Calculated properties

kesterite Cu₂ZnGeS₄, +1.5% equibiaxial strain in (110) | r²SCAN | lowest zone-centre optic mode frequency (negative when imaginary) 79.07 cm⁻¹
LiTeO₃F (space group C2/m, monoclinic) | r²SCAN+D3(BJ) | mean atomic volume 14.1 Å3/atom
Hf₂WSb (space group P4/mmm, tetragonal) | PET-OMat-S (machine-learned potential) (remark: without LO-TO splitting) | maximum zone-center phonon frequency (no LO-TO splitting) 164 cm⁻¹
Nb₄Al₃ (space group P6/mmm, hexagonal) | PBEsol | ρ_ph(300 K) in the ab plane 79.62 μΩ cm | e-ph resistivity at 300 K (I ∥ c) 38.08 μΩ cm | electron-phonon coupling constant λ 0.881 | conduction-electron mean free path at 300 K 2.110 nm